Computed values

single Ir adatom on Si(100)-(2×1), with one OH and one H on each dimer, and every OH on the same side of the row, allowing chemical reaction with the surface by rev-vdW-DF2 (remark: the same calculation in r2SCAN+rVV10 missed its lab check; an atom lies within the surface; it reacts with the surface, and a lower structure may well be missing) => energy gain on adsorption of an isolated atom, E(slab) + E(free atom) − E(adatom/slab) 6.17 eV
gas-phase reaction CoCp(CO) + Si(OH)2(OSiH3)2 → CoH(OSi(OH)(OSiH3)2)Cp(CO), second reactant: a molecular model of a geminal silanol; surface modeled: silica by PBE0-D3(BJ)//ωB97X-D3(BJ) (remark: not checked against measurements) => activation enthalpy at 298 K relative to the separated reactants on the triplet surface 113.7 kJ/mol